compound	space group	theory	result	measured
CdMgS4Zn2	I-42m	r²SCAN shifted to the HSE06 gap	ordinary refractive index at 589 nm 2.30; nc(589 nm) 2.29	-
BiFI2	Immm	r²SCAN shifted to the HSE06 gap+SOC	real part of the refractive index for E ∥ a at 589 nm 4.12; refractive index along the b axis at 589 nm 2.08; nc(589 nm) 3.51	-
GeSe3Sr	P21/c	r²SCAN+rVV10 shifted to the HSE06 gap	n(589 nm) at 3° from c 2.67; refractive index along the b axis at 589 nm 2.68; refractive index at 589 nm nearly parallel to a* 4.63	-
Br2Cl4Pu	C2/m	r²SCAN+rVV10 shifted to the HSE06 gap	n(589 nm) at 47° from c 1.84; refractive index along the b axis at 589 nm 1.89; refractive index n at 16° from [100] (λ = 589 nm) 2.07	-
Hg3S2Tl2	Cmmm	r²SCAN+rVV10 shifted to the HSE06 gap	real part of the refractive index for E ∥ a at 589 nm 4.25; refractive index along the b axis at 589 nm 5.10; nc(589 nm) 3.70	-
Rb2ThCl4F2	C2/m	r²SCAN+rVV10 shifted to the HSE06 gap	n(589 nm) at 48° from c 1.62; refractive index n at 37° from [100] (λ = 589 nm) 1.68; refractive index along the b axis at 589 nm 1.70	-
Br4CsHgTl	P21/m	r²SCAN+rVV10 shifted to the HSE06 gap	n(589 nm) for E ⊥ bc 2.01; refractive index along the b axis at 589 nm 2.02; nc(589 nm) 2.12	-
Cs2AgHCl6	P42/mnm	r²SCAN+rVV10 shifted to the HSE06 gap	ordinary refractive index at 589 nm 2.69; nc(589 nm) 2.70	-
Cr3MgO24S6	P1	r²SCAN+U shifted to the HSE06 gap	n(589 nm) at 29° from c 1.42; refractive index n at 44° from [010] (λ = 589 nm) 1.55; refractive index n at 52° from [100] (λ = 589 nm) 1.68	-
BaBeHP	P3m1	r²SCAN shifted to the HSE06 gap	ordinary refractive index at 589 nm 3.12; nc(589 nm) 3.05	-
AgNp4O12	P-1	r²SCAN shifted to the HSE06 gap	refractive index n at 55° from [100] (λ = 589 nm) 2.20; n(589 nm) at 30° from c 2.28; refractive index n at 36° from [010] (λ = 589 nm) 2.36	-
Bi3InS6	Cmc21	r²SCAN+rVV10 shifted to the HSE06 gap	real part of the refractive index for E ∥ a at 589 nm 4.00; refractive index along the b axis at 589 nm 3.90; nc(589 nm) 4.03	-
CuKS2Zn	Cmme	r²SCAN shifted to the HSE06 gap	real part of the refractive index for E ∥ a at 589 nm 2.30; refractive index along the b axis at 589 nm 2.17; nc(589 nm) 2.27	-
KLa2O6Os	P21/c	r²SCAN shifted to the HSE06 gap	n(589 nm) at 4° from c 2.12; refractive index along the b axis at 589 nm 2.18; refractive index at 589 nm nearly parallel to a* 2.22	-
BiScO3	Pnma	r²SCAN shifted to the HSE06 gap	real part of the refractive index for E ∥ a at 589 nm 2.37; refractive index along the b axis at 589 nm 2.34; nc(589 nm) 2.30	-
AgBr4Li3	Pmn21	r²SCAN+rVV10 shifted to the HSE06 gap	real part of the refractive index for E ∥ a at 589 nm 1.77; refractive index along the b axis at 589 nm 1.77; nc(589 nm) 1.78	-
B2Br8CsLi	R-3	r²SCAN+rVV10 shifted to the HSE06 gap	ordinary refractive index at 589 nm 1.86; nc(589 nm) 1.85	-
Na4PbSi2S6	C2	r²SCAN shifted to the HSE06 gap	refractive index at 589 nm normal to the ab plane 2.30; refractive index along the b axis at 589 nm 2.40; real part of the refractive index for E ∥ a at 589 nm 2.41	-
AgCs3S2	R-3c	r²SCAN+rVV10 shifted to the HSE06 gap	ordinary refractive index at 589 nm 1.94; nc(589 nm) 2.12	-
KF·2H2O	Pmc21	r²SCAN+rVV10 shifted to the HSE06 gap	real part of the refractive index for E ∥ a at 589 nm 1.38; refractive index along the b axis at 589 nm 1.38; nc(589 nm) 1.39	refractive index = 1.352 (at 589 nm), refractive index = 1.35
YAuSnS3	Cmcm	r²SCAN shifted to the HSE06 gap	real part of the refractive index for E ∥ a at 589 nm 3.79; refractive index along the b axis at 589 nm 4.25; nc(589 nm) 3.74	-
BH4Tl	Imm2	r²SCAN shifted to the HSE06 gap	real part of the refractive index for E ∥ a at 589 nm 2.00; refractive index along the b axis at 589 nm 1.96; nc(589 nm) 1.96	-
NaZr2(AsO4)3	R-3c	r²SCAN shifted to the HSE06 gap	ordinary refractive index at 589 nm 1.71; nc(589 nm) 1.72	-
Mn2Na2S3	C2/c	r²SCAN shifted to the HSE06 gap	real part of the refractive index for E ∥ a at 589 nm 2.17; refractive index at 589 nm normal to the ab plane 2.21; refractive index along the b axis at 589 nm 2.26	-
FrAl2F7	P2/m	r²SCAN shifted to the HSE06 gap	refractive index n at 47° from [100] (λ = 589 nm) 1.42; n(589 nm) at 32° from c 1.43; refractive index along the b axis at 589 nm 1.44	-
H8Hg2NaRb3	P-3m1	r²SCAN shifted to the HSE06 gap	ordinary refractive index at 589 nm 1.88; nc(589 nm) 1.87	-
BaC4Ca3O12	R32	r²SCAN shifted to the HSE06 gap	ordinary refractive index at 589 nm 1.68; nc(589 nm) 1.52	-
MnO6SmTe	Cc	r²SCAN+U shifted to the HSE06 gap	n(589 nm) at 10° from c 1.92; refractive index along the b axis at 589 nm 2.00; refractive index at 589 nm nearly parallel to a* 2.06	-
Cu2HfS4Zn	I-42m	r²SCAN shifted to the HSE06 gap	ordinary refractive index at 589 nm 2.79; nc(589 nm) 2.89	-
Si clathrate V	-	r²SCAN shifted to the HSE06 gap	ordinary refractive index at 589 nm 3.38; nc(589 nm) 3.40	Si (Fd-3m): refractive index = 3.44 (infrared); Si (diamond, Fd-3m): refractive index = 3.44 (at 2500 nm)
CsF5K2Pd	P4/mbm	r²SCAN shifted to the HSE06 gap	ordinary refractive index at 589 nm 1.55; nc(589 nm) 1.57	-
KTl2F3	Immm	r²SCAN shifted to the HSE06 gap	real part of the refractive index for E ∥ a at 589 nm 1.96; refractive index along the b axis at 589 nm 1.95; nc(589 nm) 1.91	-